Co6 Mo1 Ta1 (P4/mmm) / GGA-PBEsol / energy of formation: -0.17 eV per atom
Al1 Ga1 N2 (P3m1), -2.4% equibiaxial strain in (11-20) / GGA-PBE / volume: 10.8 Å³ per atom
Hf3AlC (Pm-3m) / GGA-PBEsol / lowest optical phonon at the zone centre (negative if imaginary): 132.0 cm⁻¹
Li1 Mg2 Pt1 (Fm-3m), +2% equibiaxial strain in (111) / GGA-PBE (remark: without LO-TO splitting) / top optical phonon: 365 cm⁻¹